[DFT (r2SCAN)] Mn3Rh3Pt2 [Cmmm, No. 65]: occupation n_3d per Mn atom = 5.5, Mn 3d-band center vs. E_F (occupied states) = -2.99 eV, occupation n_4d per Rh atom = 8.4, Rh 4d-band center vs. E_F (occupied states) = -2.55 eV, occupation n_5d per Pt atom = 9.0, Pt 5d-band center vs. E_F (occupied states) = -3.72 eV
[DFT (r2SCAN)] Cu2TiSn [P4/mmm, No. 123]: magnitude of the spin contribution to the titanium magnetic moment in the presence of SOC = 0.70 Bohr magnetons
[DFT (r2SCAN)] CaYRhGe2 [C2/m, No. 12]: elastic shear modulus = 53.4 GPa, Young's modulus (Y) = 132 GPa, Poisson's ratio = 0.24, mass density = 5.95 g/cm³, incompressibility K = 83.4 GPa, universal anisotropy = 0.11
[DFT (r2SCAN)] Mg2InGa4 [P1, No. 1]: average QTAIM charge of Mg = 1.50 e, average QTAIM charge of In = -0.34 e, average QTAIM charge of Ga = -0.66 e
[DFT (r2SCAN)] PdAu2Ga4 [C2/m, No. 12]: unscreened plasma frequency = 5.78 eV, Fermi-surface rms average of v_F = 9.27 ×10⁵ m/s, bulk resistivity × electron mean free path = 14.3 ×10⁻¹⁶ Ω m², ħω_p,min = 4.80 eV, largest intraband plasma frequency = 6.65 eV, ρ_0λ along the best axis = 11.4 ×10⁻¹⁶ Ω m²
[DFT (r2SCAN)] Ca2RhSi3 [Fmmm, No. 69]: average Bader volume of Ca = 13.9 Å3, average Bader volume of Rh = 27.3 Å3, average Bader volume of Si = 23.1 Å3
[DFT (r2SCAN)] CuAgAuZn [I-4m2, No. 119]: mean interband ε″ (800–2500 nm) = 14
[r2SCAN+rVV10] Y3Bi2As [P-3m1, No. 164]: elastic constant C11 = 117 GPa, elastic constant C12 = 34.4 GPa, elastic constant C13 = 48.7 GPa, elastic constant C33 = 108 GPa, elastic constant C44 = 57.6 GPa, elastic constant C14 = 18.4 GPa